DFT results

r2SCAN+D3(BJ) gives Sb2S2Se (R-3m) (-2.25% biaxial strain in the (0001) plane, other dimensions held) (remark: without LO-TO splitting) a highest Γ-point phonon frequency of 299 cm⁻¹.